Simulation summary

Compound	Symmetry	System	Theory	Electron affinity [eV]
(10-10) CdSnCl6 surface	R-3, no. 148	9.0 Å film	LDA	6.29